Simulation summary

Li3Sc2Al15 [R-3m] by r²SCAN => intermediate principal plasma energy normalized to the largest 1, solar absorptivity of a planar surface 28 %, daylight transmittance at a film thickness of 10 nm 11 %, plasmonic FOM (−Re ε/Im ε) at 532 nm 0.58, reflectivity at 532 nm 72 %, reflectance difference between polarizations at 532 nm 1 points